crystal & space group & case & functional & remark & result \\
\hline
gas-phase reaction ZnCl(NHEt) → ZnCl + NHEt & - & - & a collision-limit estimate on r2SCAN-D4//PBE0-D3(BJ) & not checked against measurements & common logarithm of an upper bound on the high-pressure-limit rate constant in s⁻¹ at 200 °C -14.1; common logarithm of an upper bound on the high-pressure-limit rate constant in s⁻¹ at 300 °C -8.5; common logarithm of an upper bound on the high-pressure-limit rate constant in s⁻¹ at 400 °C -4.5 \\
interstitial H in amorphous InGaZnO4 & - & charge -1, with H bonded to Zn at 1.68 Å, Zn at 1.79 Å, In at 2.16 Å, and 2.40 Å from the nearest O & r2SCAN & a learned potential made the glass; this method's wavenumbers just missed their lab check & highest hydrogen mode frequency, harmonic 1464 1/cm; q$_{Bader}$(H) -0.47 e \\
gaseous Cu(hfac)⁺ & - & doublet, cation of: (hexafluoroacetylacetonato)copper & ωB97X-D3(BJ) & - & E$_{ZPE}$ 1.853 eV \\
gaseous Cr(CO)3 & - & name: tricarbonylchromium & r2SCAN-D4//ωB97X-D3(BJ) & a ground state's spin is unsure & IP_vert 7.07 eV; adiabatic ionization energy (AIE) 6.64 eV \\
gas-phase dissociative ionization e⁻ + SiMe2(vinyl) → SiMe(vinyl) + CH3⁺ + 2 e⁻ & - & - & ωB97M-V//ωB97X-D3(BJ) & not checked against measurements & thermodynamic threshold energy at 0 K 12.25 eV \\
amorphous multicomponent oxide with In, Ga and Zn cations in a mole ratio of 4:2:3 & - & O atom (neighbours Ga at 1.88 Å (which has 4 O), In at 2.05 Å (5 O), In at 2.06 Å (5 O); 2.43 Å from the defect) at an O vacancy (charge 0; the missing O was bonded to 3 In and 1 Zn; nearest metals Zn at 1.8 Å, In at 2.1 Å, In at 2.6 Å, In at 2.7 Å and Ga at 3.1 Å) & LAK on r2SCAN geometries & such values missed their lab check; a learned potential made the glass & C_Q(¹⁷O) 4.71 MHz; electric field gradient asymmetry parameter 0.15 \\
Hf$_3$As$_2$ & Pnma, no. 62 & structure optimized with r2SCAN, axes chosen so that a > c > b & PBEsol & - & ⟨v$_F$⟩ 3.22 ×10⁵ m/s \\
gas-phase dissociative ionization e⁻ + InMe(CF3) → In(CF3)⁺ + CH3 + 2 e⁻ & - & - & PBE0-D3(BJ)//ωB97X-D3(BJ) & not checked against measurements & thermodynamic threshold energy at 0 K 8.88 eV \\